Computed values

1. EuAgP (europium silver phosphide) in P63/mmc, point defect Bi_P, site fraction 1/8: DFT-HSE06 average DOS within approximately ±0.4 eV of the Fermi level 0.038 states/eV per atom, spin polarization around the Fermi energy 86.55 %, total spin magnetic moment of the cell 56 Bohr magnetons, largest local spin magnetic moment μ_spin 6.954 Bohr magnetons
2. Hf2VZn in P4/mmm, (110) surface, 6.9 Å film: DFT-HSE06 average DOS within approximately ±0.2 eV of the Fermi level 0.546 states/eV per atom, spin polarization around the Fermi energy -22.76 %, largest local spin magnetic moment μ_spin 2.566 Bohr magnetons
3. CaMg2Al2N4 (calcium magnesium aluminum nitride) in Cm, point defect Vac_Mg (q = 0) (3-fold site), periodic cell with 27 atoms: DFT (LDA) total spin magnetic moment of the cell 1.918 Bohr magnetons, largest local spin magnetic moment μ_spin 0.326 Bohr magnetons
4. Pd3Ag4 in Immm: MS-PBEl calculated VBM–CBM gap 0.00 eV